DFT results

Calculations on 2H delafossite YCuO$_2$ (+1.6% strain along [0001], no Poisson relaxation) with PBEsol+U yield an E$_{strained}$ − E$_{unstrained}$ of 2.947 meV atom⁻¹ and a stress along the uniaxial loading direction (positive for tension) of 4.312 GPa.

With PBEsol, we obtain for trigonal Ga$_3$BN$_3$As in P3m1, trigonal (remark: without LO-TO splitting) a maximum zone-center phonon frequency (no LO-TO splitting) of 891 cm^-1.